NaBeAsO4 in I-4 / r2SCANh / atomic volume: 12 Å3/atom
tetragonal technetium iron silicide (TcFe3Si8) in P4/mmm, No. 123 / r²SCAN / atomic volume: 13 Å3/atom
antiperovskite Sr3SnO in Pm-3m / r2SCAN+rVV10 / atomic volume: 27 Å3/atom
tetragonal tantalum vanadium oxide (TaVO4) in I41md, No. 109 / r2SCAN+U / atomic volume: 11 Å3/atom